Simulation summary

[Stillinger-Weber (force field)] Hg5S3SeTe (space group R3m, No. 160), -4.5% biaxial strain in (0001), no Poisson relaxation: energy relative to the unstrained cell = 49.97 meV/atom, mean in-plane stress, positive in tension = -7.372 GPa
[GGA-PBE] AgIn (space group P-6m2, No. 187): lattice constant a = 3.248 Å, lattice constant c = 4.686 Å, density = 8.638 g/cm³, mean distance to the nearest neighbour = 3.001 Å, shortest distance from Ag to its first shell of neighbours = 3.001 Å, longest distance from Ag to its first shell of neighbours = 3.248 Å